We ran r²SCAN on H interstitial near SiO₂ on polar-face 4H-SiC (4.1 Å into the amorphous SiO2 from interface 2, the C face, (000-1), of 4H-SiC against SiO2, bonded to 1 O at charge +1, bonded to 1 Si at charge -1) (remark: one site in one model; shallow levels aren't counted) and found that its stable charge with the Fermi level at the VBM of 4H-SiC is 1 e and its stable charge with the Fermi level at the CBM of 4H-SiC is -1 e.